Simulation summary

compound	system	theory	remark	ETS(covered) − ETS(clean), both relative to the gas phase [eV]
HCOOH(ad) → CHOH(ad) + O(ad) on Cp/Ru(0001) (Cp precoverage 1.9 × 10¹⁴ cm⁻²)	surface cell area 1.59 nm²	RPBE//rev-vdW-DF2	the clean surface's cell may differ in width	0.34
N2H4* → NH2NH* + H* on Ir(111) precovered with 1.9 hfac nm⁻²	1.61 nm² cell, hfac: hexafluoroacetylacetonate	optB88-vdW//rev-vdW-DF2	the same calculation in rev-vdW-DF2 missed its lab check on clean surfaces' barriers; the barrier may be too high, as the path starts above the reactants' lowest state; the clean surface's cell may differ in width	-0.21
scission of surface-bound RhCl(PF3)2 into surface-bound RhCl(PF3) and PF3 on Rh(111) predosed with Al to 11.4 atoms/nm²	surface cell area 1.57 nm²	RPBE//rev-vdW-DF2	the surface itself rearranges; counts from the reactant's rearranged layer; the top may be too high, as its layer is in a higher form than the reactant's; the search may have missed a lower arrangement of the layer; the clean surface's value is doubtful	-0.77
SiH3Cl* scission to SiH2Cl* + H* on Si-terminated RhSi (011) (MnP structure type, axis convention b < a < c) precovered by 8.8 Cl nm⁻²	surface cell area 1.58 nm²	optB88-vdW//rev-vdW-DF2	the same calculation in rev-vdW-DF2 missed its lab check on clean surfaces' barriers; it binds differently on the clean surface	0.74
H loss from adsorbed SiH3N(CH3)2 to give SiH2N(CH3)2* and H* on the Ni/Si termination of NiSi(111) after preadsorption of 3.5 N(CH3)2/nm²	surface cell area 1.16 nm²	RPBE//rev-vdW-DF2	the barrier may be far too high, as the path may not begin at the reactant's lowest pose; getting through the layer probably has a higher barrier; it binds differently on the clean surface; the clean surface's value is doubtful	1.85
the reaction SiH2Cl2* → SiH2Cl* + Cl* on Si-terminated Mo3Si(110) precovered with 17.7 Mo per nm²	1.35 nm² cell	rev-vdW-DF2	this method missed its lab check on clean surfaces' barriers; a reactant or product has no intact minimum; it binds differently on the clean surface; further bonds break past the saddle	0.06
the reaction Cu(hfac)(cod)* → Cu(CF3C(O)CC(CF3)O)(cod)* + H* on Al-terminated θ-CuAl2(001) precovered with 13.7 H per nm²	1.83 nm² cell, cod: 1,5-cyclooctadiene, hfac: hexafluoroacetylacetonate	r2SCAN+rVV10//rev-vdW-DF2	the same calculation in rev-vdW-DF2 missed its lab check on clean surfaces' barriers; the surface itself rearranges; the layer rearranges into a higher form than its reference, and a lower one may exist; may include a further rebuilding of the surface; the clean surface was searched harder than the layer; it binds differently on the clean surface	1.22
reaction Co(EtCp)2* → Co(EtCp)* + (EtCp)* on Si-terminated CoSi2(111) precovered with 16.1 Si per nm²	surface cell area 1.49 nm²	optB88-vdW//rev-vdW-DF2	the same calculation in rev-vdW-DF2 missed its lab check on clean surfaces' barriers; DFT didn't follow the whole path; it binds differently on the clean surface; the clean surface's value is doubtful	-0.20
dissociation of adsorbed WOF4 into WOF3* and F* on Si-terminated WSi2(112) (tetragonal phase) bearing 3.2 N(CH3)2 per nm²	surface cell area 1.24 nm²	rev-vdW-DF2	this method missed its lab check on clean surfaces' barriers; DFT didn't follow the whole path; the clean surface's value is doubtful	0.36
the reaction Ru(acac)2(CO)2* → Ru(acac)(CO)2* + acac* on Al-terminated RuAl(100) precovered with 1.9 acac per nm²	1.61 nm² cell, acac: acetylacetonate	rev-vdW-DF2	this method missed its lab check on clean surfaces' barriers; the barrier may be far too high, as the path may not begin at the reactant's lowest pose; the clean surface was searched harder than the layer; it binds differently on the clean surface	1.23
reaction Ni(CH2CHCH2)(Cp)* → Ni(CH2CHCH)(Cp)* + H* on Ni-terminated δ-Ni2Si(100) (axes b < a < c) precovered with 1.9 CH2CHCH2 per nm²	surface cell area 1.05 nm²	optB88-vdW//rev-vdW-DF2	the same calculation in rev-vdW-DF2 missed its lab check on clean surfaces' barriers; the layer rearranges into a higher form than its reference, and a lower one may exist; it binds differently on the clean surface	1.37
HCl* → Cl* + H* on Si-terminated NiSi2(111) with 15.6 Ni/nm² precoverage	surface cell area 1.15 nm²	r2SCAN+rVV10//rev-vdW-DF2	the same calculation in rev-vdW-DF2 missed its lab check on clean surfaces' barriers; it binds differently on the clean surface	-0.49
reaction MoCp(CO)2(NO)* → Mo(CO)2(NO)* + (Cp)* on Mo(321) precovered with 10.8 H per nm²	surface cell area 1.67 nm²	RPBE//rev-vdW-DF2	the barrier may be far too high, as the path may not begin at the reactant's lowest pose; only an estimate, as no saddle converged; the clean surface's value is doubtful	3.11
F transfer to the surface (MoF6* → MoF5* + F*) on the Si-terminated (112) slab of tetragonal MoSi2 with a preadsorbed I layer of 4.8 atoms nm⁻²	surface cell area 1.24 nm²	r2SCAN+rVV10//rev-vdW-DF2	the same calculation in rev-vdW-DF2 missed its lab check on clean surfaces' barriers; the surface itself rearranges; the layer rearranges into a higher form than its reference, and a lower one may exist; the clean surface's value is doubtful	1.24
Ni(CO)4* dissociation to Ni(CO)3* and CO* on Al–Ni-terminated NiAl(110) with an adlayer of 12.8 Al atoms nm⁻²	surface cell area 0.94 nm²	optB88-vdW//rev-vdW-DF2	the same calculation in rev-vdW-DF2 missed its lab check on clean surfaces' barriers; the saddle has no imaginary mode on a rigid slab; the surface itself rearranges; the clean surface was searched harder than the layer; the clean surface's value is doubtful	1.22
surface reaction Rh(CH2CHCH2)(CO)2(ads) → Rh(CH2CHCH)(CO)2(ads) + H(ads) on RhAl(110) (Al/Rh termination, Al precoverage 15.8 nm⁻²)	surface cell area 1.01 nm²	RPBE//rev-vdW-DF2	the surface itself rearranges; it binds differently on the clean surface	1.59
reaction Co(iPr-amd)2* → Co(CH3CH(CH3)NC(CH3)NC(CH3)CH3)(iPr-amd)* + H* on Co/Si-terminated CoSi(100) precovered with 14.1 Si per nm²	1.56 nm² cell, iPr-amd: N,N'-diisopropylacetamidinate	optB88-vdW//rev-vdW-DF2	the same calculation in rev-vdW-DF2 missed its lab check on clean surfaces' barriers; the surface itself rearranges; DFT didn't follow the whole path; it binds differently on the clean surface	2.33
reaction AlH3(N(CH3)3)* → AlH2(N(CH3)3)* + H* on Al-terminated Al3Ta(110) precovered with 7.2 CH3 per nm²	surface cell area 1.4 nm²	optB88-vdW//rev-vdW-DF2	the same calculation in rev-vdW-DF2 missed its lab check on clean surfaces' barriers; the layer has a lower arrangement that the search missed; only an estimate, as no saddle converged; the clean surface's value is doubtful	0.39
SiH2I2* → SiH2I* + I* step on Si-terminated NbSi2(10-12) at a CH3O precoverage of 7.8 nm⁻²	surface cell area 1.53 nm²	RPBE//rev-vdW-DF2	the saddle has no imaginary mode on a rigid slab; the surface itself rearranges; the layer rearranges into a higher form than its reference, and a lower one may exist; it binds differently on the clean surface	5.42
reaction SiH3N(CH3)2* → N(CH3)2* + SiH3* on Si-terminated PtSi(011) (axes b < a < c) precovered with 6.3 Cl per nm²	surface cell area 1.58 nm²	r2SCAN+rVV10//rev-vdW-DF2	the same calculation in rev-vdW-DF2 missed its lab check on clean surfaces' barriers; the surface itself rearranges; it binds differently on the clean surface	2.00
Ta(CH3)3Cl2* → Ta(CH3)3Cl* + Cl* step on Si-terminated TaSi2(10-12) at a N(CH3)2 precoverage of 3.9 nm⁻²	surface cell area 1.53 nm²	RPBE//rev-vdW-DF2	it binds differently on the clean surface	1.46
reaction Si2H6* + Cl* → SiH3SiH2* + HCl* on Si-terminated IrSi(011) (axes b < a < c) precovered with 8.9 Cl per nm²	surface cell area 1.57 nm²	optB88-vdW//rev-vdW-DF2	the same calculation in rev-vdW-DF2 missed its lab check on clean surfaces' barriers; it binds differently on the clean surface	1.17
Cl loss from adsorbed AlCl3 to give AlCl2* and Cl* on the Al/Sc termination of Al3Sc(111) after preadsorption of 4.3 N(CH3)2/nm²	surface cell area 1.16 nm²	RPBE//rev-vdW-DF2	the saddle has no imaginary mode on a rigid slab; the surface itself rearranges; it binds differently on the clean surface	1.67
SiH3N(CH3)2* splitting into N(CH3)2* and SiH3* on the (111) facet of C54-TiSi2, Si-terminated, with 10.3 Cl per nm² preadsorbed	surface cell area 1.36 nm²	r2SCAN+rVV10//rev-vdW-DF2	the same calculation in rev-vdW-DF2 missed its lab check on clean surfaces' barriers; the layer has a lower arrangement that the search missed; the barrier may be too high, as the path starts above the reactants' lowest state; the surface itself rearranges; counts from the reactant's rearranged layer; the top may be too high, as its layer is in a higher form than the reactant's; may include a further rebuilding of the surface; DFT didn't follow the whole path; it binds differently on the clean surface; the clean surface's value is doubtful	3.08
H loss from adsorbed CHCCHCC to give CCCHCC* and H* on the Al/Co termination of CoAl(110) after preadsorption of 4.4 O atoms nm⁻²	surface cell area 0.91 nm²	RPBE//rev-vdW-DF2	counts from the reactant's rearranged layer	0.19